First-principles data

Cd3 S2 Te3 Zn2 (Imm2, no. 44) by GGA-PBEsol → minimum optical phonon frequency ω_min at the Γ point (imaginary modes negative) 28.12 cm-1
As1 Co1 Te1 (P2_13, no. 198) by GGA-PBEsol → minimum optical phonon frequency ω_min at the Γ point (imaginary modes negative) 109.5 cm-1
Se2 Te2 Ti1 Zr1 (P2/m, no. 10) by rVV10 → minimum optical phonon frequency ω_min at the Γ point (imaginary modes negative) -71.25 cm-1
Au3 Bi1 Mg2 (P4/mmm, no. 123) by PET-OMat-S (machine-learned potential) → minimum optical phonon frequency ω_min at the Γ point (imaginary modes negative) 26.61 cm-1
Ca2 S6 Sn1 Zr1 (P2_1/c, no. 14) by GGA-PBEsol → minimum optical phonon frequency ω_min at the Γ point (imaginary modes negative) 37.21 cm-1
In3GaN2As2 (Cm) by PET-OMAD-S+D3(BJ) (machine-learned potential) → minimum optical phonon frequency ω_min at the Γ point (imaginary modes negative) 47.26 cm-1
Cd1 In1 Li1 Se3 (Cm, no. 8) by GGA-PBEsol → minimum optical phonon frequency ω_min at the Γ point (imaginary modes negative) 43.94 cm-1
Al3 Cu2 Ru1 (P4/mmm, no. 123) by PET-OMat-S (machine-learned potential) → minimum optical phonon frequency ω_min at the Γ point (imaginary modes negative) 113.6 cm-1
Ta3 Te4 (P6_3/m, no. 176) by GGA-PBEsol → minimum optical phonon frequency ω_min at the Γ point (imaginary modes negative) 50.71 cm-1
Ga3AlBAs5 (Imm2) by MACE-MPA-0+D3(BJ) (machine-learned potential) → minimum optical phonon frequency ω_min at the Γ point (imaginary modes negative) 56.35 cm-1
CaRh2GaSi (I4mm) by SevenNet-l3i5 (machine-learned potential) → minimum optical phonon frequency ω_min at the Γ point (imaginary modes negative) 125.5 cm-1
Cu1 Mn1 Ni2 (I4/mmm, no. 139) by r²SCAN → minimum optical phonon frequency ω_min at the Γ point (imaginary modes negative) 198.5 cm-1
Ca1 O4 Sr1 (C2/m, no. 12) by GGA-PBEsol → minimum optical phonon frequency ω_min at the Γ point (imaginary modes negative) 81.02 cm-1
HfSnSSe3 (Pm) by rVV10 → minimum optical phonon frequency ω_min at the Γ point (imaginary modes negative) 41.60 cm-1
Nb1 Ni1 P1 Zr1 (P2_1/m, no. 11) by GGA-PBEsol → minimum optical phonon frequency ω_min at the Γ point (imaginary modes negative) 130.5 cm-1
In3Al2P5 (C2/m) by GGA-PBEsol → minimum optical phonon frequency ω_min at the Γ point (imaginary modes negative) 66.60 cm-1
PdAu3Sn6 (P21/c) by MACE-MPA-0 (machine-learned potential) → minimum optical phonon frequency ω_min at the Γ point (imaginary modes negative) 19.99 cm-1
Nb1 Ta6 (C2/m, no. 12) by SevenNet-l3i5 (machine-learned potential) → minimum optical phonon frequency ω_min at the Γ point (imaginary modes negative) 71.02 cm-1
Ge1 S2 Sc3 (Immm, no. 71) by PET-OMat-S (machine-learned potential) → minimum optical phonon frequency ω_min at the Γ point (imaginary modes negative) 125.0 cm-1
Ga1 Pt8 (I4/mmm, no. 139) by GGA-PBEsol → minimum optical phonon frequency ω_min at the Γ point (imaginary modes negative) 84.56 cm-1
Sc4C2SbTe (P-6m2) by PET-MAD-S 1.6 (machine-learned potential) → minimum optical phonon frequency ω_min at the Γ point (imaginary modes negative) 63.62 cm-1
Al1 B1 In1 Sb3 (Imm2, no. 44) by PET-MAD-S 1.6 (machine-learned potential) → minimum optical phonon frequency ω_min at the Γ point (imaginary modes negative) 48.09 cm-1
Cd3 Hg1 Se1 Te3 (Cm, no. 8) by Stillinger-Weber (force field) → minimum optical phonon frequency ω_min at the Γ point (imaginary modes negative) 51.57 cm-1
Ge1 Hf1 O8 Si2 (Cmm2, no. 35) by SevenNet-0 (machine-learned potential) → minimum optical phonon frequency ω_min at the Γ point (imaginary modes negative) 102.9 cm-1